First-principles data

## AlB2-type ScZn₂
PBEsol+U results
density of states N(E) averaged over approximately EF ± 0.4 eV: 0.687 states/eV per atom

## HfThSi₂O₈ in I4̄m2
DFT (PBEsol) results
reciprocal of the direction-averaged inverse hole effective mass: 1.210 m_0
GH: 77.67 GPa
E_VRH: 205.9 GPa
maximum zone-centre phonon frequency ω_max of the modelled cell: 997.0 cm⁻¹
mixing enthalpy with respect to I41/amd ThSiO₄ and I41/amd HfSiO₄: 65.06 meV/atom
Hill-averaged Poisson ratio: 0.326

## TaNb₃C₃ in R3m
MACE-MPA-0 (machine-learned potential) results
C44: 30.69 GPa
Hill-averaged Poisson ratio: 0.379
longitudinal wave velocity of the polycrystalline aggregate: 6.359 km s⁻¹
aggregate shear-wave velocity VS: 2.805 km s⁻¹
θD from elastic constants: 405.9 K

## Cs₂KRbSeS in I2₁2₁2₁
hybrid DFT (HSE06) results
mean interatomic distance between selenium and its 8 nearest neighbouring atoms: 3.526 angstrom

## ZrMo4VN6 in R3
hybrid DFT (HSE06) results
formation energy: -0.58 eV atom⁻¹

## MoGe in Cmcm
AM05 results
density of states N(E) averaged over approximately EF ± 0.2 eV: 0.571 states/eV per atom
average Fermi velocity: 3.529 10⁵ m/s

## Mg6Ga2N in Fm-3m
hybrid DFT (HSE06) results
remark: without LO-TO splitting
highest Γ-point phonon frequency: 487 cm⁻¹

## MgCd₂HgSe₄ in Pmm2
GLLB-SC results
average electron effective mass: 0.11 m_0